crystal & symmetry & method & magnetic moment per atom [Bohr magnetons per atom] \\
\hline
Y3ThMn4Si4 & P4mm & r2SCAN meta-GGA & 0.0 \\